formula & space group & system & theory & remark & orientationally averaged effective hole mass (harmonic average) [m_e] \\
\hline
trigonal lanthanum hafnium bismuth oxide LaHfBiO$_6$ & P312 & - & PBEsol & doubtful & 3.575 \\
orthorhombic SnCl$_3$Br & Pmn2$_1$ & at 2 GPa & LDA & - & 1.548 \\